First-principles data

Nb8Fe (Fmmm), (001) surface, 6.8 Å film
functional: r2SCAN
remark: doubtful: it includes the strain energy of another functional's geometry
E_surf: 2.26 J/m^2

AuAgIn (I4mm)
functional: optB86b-vdW
calculated bandgap energy: 0.00 eV

In2PbF4 (I4/mmm), sheet, thickness 1 layer
functional: r2SCAN+rVV10
E_vac − E_CBM: 2.58 eV

K2TeIBr3 (Fmm2)
functional: PBEsol
CBM effective mass: 0.49 m_e

(110)-oriented MgNbCo2 surface (Fm-3m), film thickness 4.2 Å
functional: PBEsol
work function Φ: 4.16 eV

(100)-oriented CaY2As2 surface (P4/mbm), film thickness 7.8 Å
functional: PET-OMAD-S (machine-learned potential)
E_surf: 1.22 J/m^2

VAu (P21/m), (100) surface, 10.9 Å film
functional: LDA
work function Φ: 4.50 eV

LaRhSiN (P4/nmm)
functional: AM05
mean density of states in a window of roughly ±0.4 eV centred on E_F: 0.359 states/eV per atom

Cu8Sn3 (C2/m)
functional: HSE06
mean density of states in a window of roughly ±0.4 eV centred on E_F: 0.244 states/eV per atom

LaRhNiSnSb (P4/nmm), neutral Rh-on-Sb antisite, 30-atom cell, from the pure elements
functional: PBEsol
defect formation energy: 2.61 eV

Ca3MoO6 (R-3)
functional: HSE06
calculated largest energy gap near the Fermi level: 4.114 eV
calculated E_gap (HOMO-LUMO): 4.114 eV

CaScSe2, (100) film, ~8 Å thick ({110} of the parent cubic lattice)
functional: PBEsol
work function Φ: 2.90 eV

Sc2Pd2Ge3 (P21/m), neutral interstitial H atom, vs. pure elements, 28 atoms/cell
functional: r2SCAN
defect formation energy: 0.43 eV

PdSnSe3 (P21/m)
functional: r2SCAN+D3(BJ)-ATM
mean density of states in a window of roughly ±0.2 eV centred on E_F: 0.388 states/eV per atom

MgAl4O7 (C2/c), neutral O vacancy (site 3 of 4), 48-atom cell
functional: PBEsol
calculated largest energy gap near the Fermi level: 2.901 eV
calculated E_gap (HOMO-LUMO): 2.901 eV

Au4Al (I4/m), neutral Al vacancy defect, 25-atom supercell
functional: WC
mean density of states in a window of roughly ±0.4 eV centred on E_F: 0.284 states/eV per atom

Ba3Ca3As2P4 (P-62m), neutral Ba vacancy defect, vs. pure elements, 36 atoms/cell
functional: PBEsol
defect formation energy: 4.05 eV

SrAgSbSe3 (P21/m)
functional: r2SCAN
CBM effective mass: 0.25 m_e

hexagonal TaB2, vanadium dopant on a Ta site, substitution level 1/8
functional: r2SCAN
mean density of states in a window of roughly ±0.4 eV centred on E_F: 0.311 states/eV per atom

Mg2CdZn2O5 (Imm2)
functional: LDA
calculated largest energy gap near the Fermi level: 1.112 eV
calculated E_gap (HOMO-LUMO): 1.112 eV

YPd5Ga (P4/mmm), Sn dopant on a Ga site, substitution level 1/4
functional: BLYP
mean density of states in a window of roughly ±0.4 eV centred on E_F: 0.335 states/eV per atom

(11-20)-oriented Sr2RhGa surface (R3m), film thickness 8.6 Å
functional: r2SCAN
work function Φ: 2.83 eV

Fr3KBr3Cl (Amm2)
functional: PBEsol
formation energy: -1.83 eV atom⁻¹

Hf2Zn2Ga (P4/mbm)
functional: PBEsol
mean density of states in a window of roughly ±0.2 eV centred on E_F: 0.471 states/eV per atom